DFT results

Compound  Symmetry  System  Method  Remark  ΔE_f [eV]
Sc6PtSn2  P31m  neutral platinum self-interstitial (Pt_i), 27-atom cell, from the pure elements  r²SCAN+SOC  doubtful: it includes the strain energy of another functional's geometry  -0.74
FeNi3B2  C2  neutral antisite iron on the nickel sublattice (Fe_Ni) (next to 4 B, 1 Fe and 10 Ni), 36-atom cell, from the pure elements  MACE-MPA-0 (machine-learned potential)  -  0.21
Na3MoCl6  P-31c  neutral Na vacancy (site 1 of 2), 40-atom cell, from the pure elements  DFT-PBEsol  -  2.92
Mg2AgGa8  P4/mmm  neutral Ag-on-Ga antisite (site 2 of 3), 33-atom cell, from the pure elements  DFT-r2SCAN  -  -0.14
InGaB2P4  Amm2  neutral gallium self-interstitial (Ga_i), 32-atom cell, from the pure elements  PET-MAD-S 1.6+D3(BJ) (machine-learned potential)  -  3.18
Sc2Zn3Si  Fmmm  neutral zinc vacancy (V_Zn) (site 1 of 2), 36-atom cell, from the pure elements  PET-OMAD-S (machine-learned potential)  -  1.37
Zr3SSe4Te  P3m1  neutral tellurium vacancy (V_Te), 36-atom cell, from the pure elements  PET-MAD-S 1.6 (machine-learned potential)  doubtful: it includes the strain energy of another functional's geometry  2.51
TiNbCSn  P-6m2  neutral carbon vacancy (V_C), 32-atom cell, from the pure elements  DFT-r2SCAN  doubtful  2.87
SrTiF5  C2/c  neutral titanium vacancy (V_Ti), 28-atom cell, from the pure elements  r²SCAN+rVV10  -  5.03
Tl2SeI4  I4/mmm  neutral oxygen at an interstitial site (O_i), 28-atom cell, from the pure elements  DFT-PBEsol  -  -1.01
SrCaAl4O8  Imm2  neutral oxygen vacancy (V_O) (site 2 of 3), 42-atom cell, from the pure elements  r²SCAN+D3(BJ)  -  6.44
RhNi4CuAl6  Amm2  neutral antisite copper on the nickel sublattice (Cu_Ni) (site 2 of 4), 24-atom cell, from the pure elements  SevenNet-l3i5 (machine-learned potential)  -  0.80
Zr3TaN4  R-3m  neutral Zr-on-Ta antisite, 32-atom cell, from the pure elements  r²SCAN+SOC  doubtful: it includes the strain energy of another functional's geometry  -1.83
Ge4Si9C  Cm  neutral silicon vacancy (V_Si) (site 9 of 9), 28-atom cell, from the pure elements  DFT-r2SCAN  doubtful: it includes the strain energy of another functional's geometry  3.27
Ag4GaSn  C2/m  neutral tin self-interstitial (Sn_i), 24-atom cell, from the pure elements  DFT (LDA)  doubtful: it includes the strain energy of another functional's geometry  0.59
TaV2Fe3  P4/mmm  neutral vanadium vacancy (Vac_V), 24-atom cell, from the pure elements  r²SCAN-L  doubtful: it includes the strain energy of another functional's geometry  2.66